DFT results

compound, case, functional, remark, transition level above valence band of amorphous In3GaZn2O8 (0/-1) [eV], transition level above valence band of amorphous In3GaZn2O8 (-1/-2) [eV]
interstitial oxygen near the interface between amorphous HfO₂ and the underlying amorphous In₃GaZn₂O₈, "depth of 5.4 Å in amorphous In₃GaZn₂O₈ from interface 2, 2 O neighbor(s) in charge state +2, 2 In and 1 Zn neighbor(s) in charge state -2", DFT-r2SCAN, one site in one model; a metastable level in HSE06; the glass itself may hold the carrier; includes a wider rearrangement of the stack; the defect moves or rebonds away from this site; not converged with the cell's size; its depth differs with its charge; the same calculation in HSE06 missed its lab check, 0.33, 0.40